Simulation summary

cubic diamond (carbon), substitutional Co, charge -1, spin 1, about C3v symmetry, nucleus: Co with 4 C at 1.76 Å, part of the defect and with the most spin by HSE06 (remark: not checked against measurements) → e²Qq/h (⁵⁹Co) 201 MHz, nuclear quadrupole coupling asymmetry η 0.00